crystal	space group	system	theory	remark	result
MoReS3Te	Pmn21	sheet, 4 layers	r2SCAN+D3(BJ)-ATM	-	energy of cleavage 0.38 J/m2
TiMn$_{2}$Pt$_{3}$	Cmmm, No. 65	(0 1 0) surface, film 17.7 angstroms in thickness	LDA	not the ground state; doubtful: it includes the strain energy of another functional's geometry	surface energy γ 2.69 J/m2
In$_{3}$Ga$_{2}$Sb$_{5}$	F222, No. 22	germanium incorporated on the antimony sublattice (Ge$_\text{Sb}$) (site 3 of 3), sublattice concentration 1/15	PBEsol	-	substitutional energy 0.61 eV
CrB-type LaGa	-	(1 0 0) surface, film 4.5 angstroms in thickness	PET-MAD-S 1.6 (machine-learned potential)	-	surface energy γ 1.01 J/m2
Sn$_{2}$Ge$_{8}$S$_{2}$Te$_{7}$Se	Pm, No. 6	-	PBEsol	doubtful: the gap is so narrow that the bands may be inverted	CBM effective mass 0.13 mₑ
Sc$_{5}$Co$_{4}$Cu	P4/mmm, No. 123	-	HSE06	-	computed band-gap energy 0.00 eV
orthorhombic ZnSiN$_{2}$	Pna2$_{1}$, No. 33	iron incorporated on the silicon sublattice (Fe$_\text{Si}$), sublattice concentration 1/8	HSE12	-	computed largest E$_{g}$ near the Fermi energy 2.357 eV; computed energy gap between occupied and unoccupied states 1.301 eV; total spin moment per cell 4 Bohr magnetons; highest spin moment of any atom 3.504 Bohr magnetons
WMoO$_{6}$	Pm, No. 6	-	GW (G0W0@r2SCAN)	-	computed smallest valence-to-conduction band gap at the same k-point 3.878 eV
Sn3Si2	Cm	neutral Sn vacancy (site 1 of 6), 30-atom cell, Si-rich	HSE06	doubtful: it includes the strain energy of another functional's geometry	formation energy 1.98 eV
Pt4Ag2SeS5	Cm	-	TPSS	doubtful: the gap is so narrow that the bands may be inverted	hole conductivity effective mass (directional harmonic mean) 0.631 mₑ
RuPS	P2$_{1}$/c, No. 14	selenium incorporated on the sulfur sublattice (Se$_\text{S}$), sublattice concentration 1/12	LDA	doubtful: it includes the strain energy of another functional's geometry	substitutional energy 0.80 eV
Hf$_{4}$TiV$_{2}$N$_{7}$	R3m, No. 160	-	PBEsol+DMFT	not the ground state	maximum long-time d-shell magnetic moment in the paramagnetic phase 1.789 Bohr magnetons; maximum short-time (τ = 0) d-shell moment 2.343 Bohr magnetons